Simulation summary

Task: estimate the r2SCAN result for Fe4V3Ti (P4/mmm, No. 123).
Answer: net magnetization 0.32 T and spin polarisation P(E_F) 20 %